Computed values

According to r2SCAN+rVV10, LiNbO3-type FeGaO3 has a cell volume per atom of 10 Å^3/atom.
At the DFT (r2SCAN) level, Cs2SnO3 (Cmcm) shows a total magnetic moment per atom of 0.0 μB/atom.
According to DFT (r2SCAN), Tl4PbO3 (R3m) has a theoretical density of 9.68 g/cm^3 and a decomposition energy (negative if stable) of 82 meV per atom.
At the r2SCAN+U+V (U and V by linear response) level, RbFeO2 (I-42d) (element: Fe) shows a largest magnetic moment on any atom calculated with r2SCAN+U+V of 3.71 μ_B.
At the r2SCAN+rVV10 level, gamma-Li3PS4 shows a theoretical density of 1.93 g/cm^3, a decomposition energy (negative if stable) of -16 meV per atom and an energy of cohesion of 3.67 eV per atom.
According to DFT (r2SCAN), Cr3O4(OH)2 (C2/m) has a largest atom-resolved magnetic moment of 2.21 μ_B, a magnetisation μ0M of 1.00 T, a Fermi-level spin polarization magnitude of 100 % and an energy change from FM to the most stable non-FM ordering of 5 meV per magnetic atom.
According to DFT (r2SCAN), Ba2AgNbO6 (Fm-3m) has a largest atom-resolved magnetic moment of 0.63 μ_B, a magnetisation μ0M of 0.00 T and an energy change from FM to the most stable non-FM ordering of -104.8 meV per magnetic atom.
At the r2SCAN+U+rVV10 level, CoThI6 (R-3) shows a theoretical density of 5.67 g/cm^3 and a decomposition energy (negative if stable) of 79 meV per atom.
At the DFT-PBE level, BaSrHf2O6 (I-42m) shows a cell volume per atom of 14 Å^3/atom.
At the r2SCAN+rVV10 level, B9O13Cl (C2) shows a shear modulus G of 33 GPa and a modulus of elasticity of 78 GPa.
At the G₀W₀@r2SCAN (with r2SCAN's spin-orbit coupling added) level, TlBa2O3Br (P4/nmm) shows a calculated lowest direct G₀W₀ quasiparticle gap including SOC of 2.35 eV and a calculated ΔEg (direct minus fundamental, SOC-corrected G0W0) of 1.21 eV.
At the r2SCAN+U level, MnV2O7 (C2) (element: Li) shows an average binding energy of interstitial Li of 4.14 eV per atom, an average open-circuit voltage (OCV) for Li insertion of 4.14 V, a ΔV/V0 on Li insertion of 7.7 %, a lithium uptake in atoms per formula unit of 1 and an energy above competing phases after full Li insertion of -7 meV per atom.
At the r2SCAN+rVV10 level, LuAuTe2 (C2/m) shows a ΔEf of -0.8 eV per atom.
According to hybrid DFT (HSE06), RbBiO2 (C2/c) has a calculated band gap Eg of 3.2 eV.
According to r2SCAN+rVV10, Tl5Tm2Bi3Te10 (Cmcm) has a bulk modulus B0 of 35 GPa.
According to DFT (r2SCAN), Y2Co15Cu2 (C2/m) has a total magnetic moment per atom of 1.3 μB/atom.
According to rev-vdW-DF2, HgIBr (Cmc21) has a cell volume per atom of 36 Å^3/atom.
According to DFT (r2SCAN), Y2SeS2 (Fddd) has a total magnetic moment per atom of 0.0 μB/atom.
At the r2SCAN+rVV10 level, Cu3Mg(OH)6Cl2 (R-3m) (remark: the magnetic order is undecided) shows a total magnetic moment per atom of 0.1 μB/atom.
At the DFT (r2SCAN) level, KRu(PO4)2 (C2/m) shows a ΔEf of -2.0 eV per atom.
According to DFT (r2SCAN), Sc3OsC4 (Immm) has a shear modulus G of 127.5 GPa and a modulus of elasticity of 316 GPa.
According to DFT (r2SCAN), TmMn6Ga2Sn4 (P6/mmm) (remark: 4f moments left out) has a total magnetic moment per atom of 0.0 μB/atom.
According to DFT (r2SCAN), Li4Ni3H12 (Im-3m) has a theoretical density of 2.73 g/cm^3, a decomposition energy (negative if stable) of 17 meV per atom, an energy of cohesion of 2.80 eV per atom and an electronic density of states at the Fermi level N(EF) of 0.09 per eV per atom.
At the r2SCAN+U level, MnSiF6 (P-31c) (remark: the magnetic order is undecided) shows a largest atom-resolved magnetic moment of 4.31 μ_B, a magnetisation μ0M of 0.00 T and an energy change from FM to the most stable non-FM ordering of -0.5 meV per magnetic atom.